First-principles data

trigonal sodium manganese neptunium bromide NaMnNpBr6 (P-31c)
functional: r2SCAN+U
magnetization M: 0.0 μB per atom

monoclinic Eu-Au-Sn compound Eu2Au2Sn5 (P21/m)
functional: r2SCAN meta-GGA
magnetization M: 0.0 μB per atom

tetragonal potassium gadolinium copper fluoride KGdCu2F8 (I422)
functional: r2SCAN+U
magnetization M: 0.0 μB per atom

monoclinic rubidium lead neptunium iodide RbPb2NpI8 (P2/m)
functional: r2SCAN+U
magnetization M: 0.3 μB per atom

monoclinic thallium lead plutonium selenide Tl2PbPuSe4 (P2/m)
functional: r2SCAN+rVV10
magnetization M: 0.0 μB per atom

tetragonal Y-Sc-Cu compound Y2ScCu2 (P4/mbm)
functional: r2SCAN meta-GGA
magnetization M: 0.3 μB per atom

triclinic sodium rhenium oxide Na4ReO5 (P-1)
functional: r2SCAN meta-GGA
magnetization M: 0.1 μB per atom

orthorhombic Ce-Pt-Al compound CePtAl (Pnma)
functional: r2SCAN meta-GGA
magnetization M: 0.4 μB per atom